Calculated properties

monoclinic Ni5Pt3Pd6Al2 (C2) by HSEsol => spin polarization near the Fermi level -18.27 %, largest local spin magnetic moment μ_spin 1.002 μ_B
rhombohedral NiAgCu2 (R3m), (11-20)-oriented surface, d_slab = 3.9 Å by PBEsol (remark: doubtful) => spin polarization near the Fermi level -48.82 %
Heusler MnCo2Si (Fm-3m) by OFR2 (remark: doubtful: the average over energy may be far from the value at the Fermi level itself, and can even change the other way) => spin polarization near the Fermi level 95.49 %
tetragonal Fe2AlSi (P4/mmm), (110)-oriented surface, d_slab = 3.9 Å by r2SCAN (remark: doubtful) => spin polarization near the Fermi level -53.06 %
Mn6Co5Ni (Immm), (001) surface, 6.0 Å film by PBEsol (remark: doubtful) => spin polarization near the Fermi level 17.59 %
Mn4RhAu3Sb4 (P-43m) by BEEF-vdW (remark: doubtful) => spin polarization near the Fermi level 38.24 %
tetragonal Sr3Co2O4Cl2 (I4/mmm), (101)-oriented surface, d_slab = 11.4 Å by LDA => spin polarization near the Fermi level -81.47 %, largest local spin magnetic moment μ_spin 2.238 μ_B
ZrTi2TaGe2 (P4mm), Mn substituting for Ti, 1 in 8 by r2SCAN+rVV10 => spin polarization near the Fermi level 6.33 %, total magnetization of the cell 1.366 μ_B, largest local spin magnetic moment μ_spin 1.914 μ_B
cubic CrPt7 (Fm-3m), Fe-for-Pt substitution (next to 12 Pt), Fe doping level: 3.57% by HSE06 (remark: doubtful: the cells may be in different spin or electronic states, so their differences needn't come from the stated change) => spin polarization near the Fermi level 0.55 %, total magnetization of the cell 29.07 μ_B
holmium orthophosphate (HoPO4), thin (110)-oriented layer, ca. 10 Å thick, outermost oxygen exchanged for selenium by PBEsol => spin polarization near the Fermi level -73.01 %, largest local spin magnetic moment μ_spin 3.638 μ_B
ZrV2Te6, P-for-Te substitution (next to 2 V and 1 Zr) in a sheet, 1 out of 18 by r2SCAN+D3(BJ)-ATM (remark: doubtful) => spin polarization near the Fermi level 50.24 %, total magnetization of the cell 7.106 μ_B
orthorhombic FeNi5 (Cmmm), (010)-oriented surface, d_slab = 15.6 Å by HSEsol (remark: doubtful) => spin polarization near the Fermi level -35.80 %